First-principles data

monoclinic Cs₂NaRhI₄Br₂ (space group C2/m), fixed Rb₂NaRhI₄Br₂ cell | DD-r2SCANH | calculated smallest direct gap: 3.408 eV
monoclinic CuAl₂S₃Br (space group Cm) | PBEsol | mean electronic relative permittivity: 5.505 | long-wavelength refractive index (mean over directions): 2.346